Calculations on Sr₂AgO₂I in R3̄m with SOGGA yield a computed direct gap Eg,dir of 2.829 eV.